Task: estimate the r2SCAN+U shifted to the HSE06 gap result for triclinic BaCo2(P2O7)2 (P-1).
Answer: refractive index at 589 nm (at 46° from b) 1.80, refractive index at 589 nm (at 36° from c) 1.87 and refractive index at 589 nm (at 31° from a) 1.91

Task: estimate the r2SCAN+rVV10 shifted to the HSE06 gap result for orthorhombic TlHg3As2Cl3 (Pbcm).
Answer: refractive index at 589 nm (along a) 2.95, refractive index at 589 nm (along b) 2.97 and refractive index at 589 nm (along c) 3.05

Q: What does r2SCAN+U shifted to the HSE06 gap give for triclinic KV4(P4O13)(PO4)(P2O7) (P-1)?
A: The refractive index at 589 nm (at 30° from c) is 1.69, the refractive index at 589 nm (at 18° from a) is 1.71 and the refractive index at 589 nm (at 65° from c) is 1.75.

Q: What does r2SCAN+rVV10 shifted to the HSE06 gap give for orthorhombic SrNdAuTe3 (Cmcm)?
A: The refractive index at 589 nm (along a) is 3.53, the refractive index at 589 nm (along b) is 3.55 and the refractive index at 589 nm (along c) is 3.60.

Q: What does r2SCAN+rVV10 shifted to the HSE06 gap give for tetragonal InSn2I5 (I4/mcm)?
A: The refractive index at 589 nm (across c) is 3.29 and the refractive index at 589 nm (along c) is 3.04.

Task: estimate the r2SCAN shifted to the HSE06 gap result for monoclinic Li4BeH6 (Cc).
Answer: refractive index at 589 nm (at 19° from a) 1.73, refractive index at 589 nm (at 41° from c) 1.75 and refractive index at 589 nm (along b) 1.76

Task: estimate the r2SCAN shifted to the HSE06 gap result for orthorhombic LiLa4CuO8 (Cmmm).
Answer: refractive index at 589 nm (along a) 2.26, refractive index at 589 nm (along b) 2.13 and refractive index at 589 nm (along c) 2.27

Q: What does r2SCAN+U shifted to the HSE06 gap give for triclinic Mn3TiO6 (P1)?
A: The refractive index at 589 nm (at 25° from b) is 2.64, the refractive index at 589 nm (at 16° from a) is 2.82 and the refractive index at 589 nm (at 31° from c) is 3.11.

Q: What does r2SCAN shifted to the HSE06 gap give for trigonal MgPtIrO6 (P-31c)?
A: The refractive index at 589 nm (across c) is 2.61 and the refractive index at 589 nm (along c) is 1.41.

Q: What does r2SCAN+rVV10 shifted to the HSE06 gap give for Rb2ZnGeSe4 (I-42m)?
A: The refractive index at 589 nm (across c) is 2.31 and the refractive index at 589 nm (along c) is 2.56.

Task: estimate the r2SCAN shifted to the HSE06 gap result for γ-WO3.
Answer: refractive index at 589 nm (perpendicular to the ab plane) 2.31, refractive index at 589 nm (along b) 2.37 and refractive index at 589 nm (along a) 2.48
Experimentally, it has a refractive index of 2.5 (single crystal, 298 K, mean of principal indices, modified Chaulnes method).

Task: estimate the r2SCAN shifted to the HSE06 gap result for KAsO3 (P212121).
Answer: refractive index at 589 nm (along a) 1.58, refractive index at 589 nm (along b) 1.65 and refractive index at 589 nm (along c) 1.61

Q: What does r2SCAN shifted to the HSE06 gap give for monoclinic Pb2SiS4 (P21/c)?
A: The refractive index at 589 nm (at 9° from a) is 2.77, the refractive index at 589 nm (along b) is 2.81 and the refractive index at 589 nm (nearly perpendicular to the ab plane) is 2.90.

Q: What does r2SCAN shifted to the HSE06 gap give for hexagonal YAlCO (P63mc)?
A: The refractive index at 589 nm (across c) is 2.78 and the refractive index at 589 nm (along c) is 2.49.

Task: estimate the r2SCAN+rVV10 shifted to the HSE06 gap result for triclinic C14H14N2 (P-1).
Answer: refractive index at 589 nm (at 36° from a) 1.72, refractive index at 589 nm (at 50° from b) 1.75 and refractive index at 589 nm (at 40° from c) 2.16

Q: What does r2SCAN+rVV10 shifted to the HSE06 gap give for triclinic C15H17N5O (P-1)?
A: The refractive index at 589 nm (at 24° from c) is 1.53, the refractive index at 589 nm (at 40° from a) is 1.98 and the refractive index at 589 nm (at 25° from b) is 2.43.

Task: estimate the r2SCAN+rVV10 shifted to the HSE06 gap result for TlCuHgS2 (P2/c).
Answer: refractive index at 589 nm (along b) 3.16, refractive index at 589 nm (at 51° from c) 3.23 and refractive index at 589 nm (at 36° from a) 4.94

Task: estimate the r2SCAN shifted to the HSE06 gap result for tetragonal SiC (P42/mnm).
Answer: refractive index at 589 nm (across c) 2.56 and refractive index at 589 nm (along c) 2.50
In the lab, SiC (6H, P63mc) shows a refractive index of 2.69 (at 589 nm, along c). In the lab, SiC (hexagonal, P63mc) shows a refractive index of 2.648 (at 589 nm, in the basal plane, 300 K).

Task: estimate the r2SCAN+rVV10 shifted to the HSE06 gap result for SrTeO3 (R-3).
Answer: refractive index at 589 nm (across c) 1.93 and refractive index at 589 nm (along c) 1.78

Q: What does r2SCAN+rVV10 shifted to the HSE06 gap give for monoclinic MgSbS2I (C2/m)?
A: The refractive index at 589 nm (at 37° from c) is 2.76, the refractive index at 589 nm (along b) is 3.16 and the refractive index at 589 nm (at 40° from a) is 3.32.

Task: estimate the r2SCAN+rVV10 shifted to the HSE06 gap result for monoclinic Rb2Nd2HfS6 (C2/m).
Answer: refractive index at 589 nm (perpendicular to the ab plane) 2.19, refractive index at 589 nm (along a) 2.40 and refractive index at 589 nm (along b) 2.41

Q: What does r2SCAN shifted to the HSE06 gap give for orthorhombic Nd2SiO4Se (Pbcm)?
A: The refractive index at 589 nm (along a) is 2.28, the refractive index at 589 nm (along b) is 2.26 and the refractive index at 589 nm (along c) is 2.25.

Q: What does r2SCAN+rVV10 shifted to the HSE06 gap give for triclinic C14H34N12O12S4 (P-1)?
A: The refractive index at 589 nm (at 38° from b) is 1.53, the refractive index at 589 nm (at 28° from a) is 1.75 and the refractive index at 589 nm (at 57° from b) is 1.77.

Q: What does r2SCAN shifted to the HSE06 gap give for orthorhombic NaLiNH (Pnma)?
A: The refractive index at 589 nm (along a) is 2.13, the refractive index at 589 nm (along b) is 2.10 and the refractive index at 589 nm (along c) is 1.78.

Task: estimate the r2SCAN shifted to the HSE06 gap result for Ra3Bi2O6 (I4/mmm).
Answer: refractive index at 589 nm (across c) 2.65 and refractive index at 589 nm (along c) 2.34

Q: What does r2SCAN+U shifted to the HSE06 gap give for MnZrNbO6 (P42nm)?
A: The refractive index at 589 nm (across c) is 2.23 and the refractive index at 589 nm (along c) is 2.45.

Task: estimate the r2SCAN+rVV10 shifted to the HSE06 gap result for monoclinic K2GeSe4 (P21/c).
Answer: refractive index at 589 nm (at 15° from a) 2.31, refractive index at 589 nm (at 30° from c) 2.51 and refractive index at 589 nm (along b) 2.52

Q: What does r2SCAN shifted to the HSE06 gap give for rhombohedral La2MgPdO6 (R-3)?
A: The refractive index at 589 nm (across c) is 2.38 and the refractive index at 589 nm (along c) is 2.31.

Q: What does r2SCAN+U shifted to the HSE06 gap give for monoclinic CaMoSiO5 (C2/c)?
A: The refractive index at 589 nm (along c) is 1.09, the refractive index at 589 nm (along b) is 1.94 and the refractive index at 589 nm (perpendicular to the bc plane) is 1.96.

Q: What does r2SCAN shifted to the HSE06 gap give for tetragonal Cu2ZnTiS4 (I-42m)?
A: The refractive index at 589 nm (across c) is 3.45 and the refractive index at 589 nm (along c) is 3.94.

Task: estimate the r2SCAN shifted to the HSE06 gap result for Ba3In2NpO9 (P-3m1).
Answer: refractive index at 589 nm (across c) 2.15 and refractive index at 589 nm (along c) 2.18

Task: estimate the r2SCAN shifted to the HSE06 gap result for monoclinic Zn4MnS5 (Cm).
Answer: refractive index at 589 nm (at 20° from a) 2.36, refractive index at 589 nm (at 26° from c) 2.37 and refractive index at 589 nm (at 32° from b) 2.38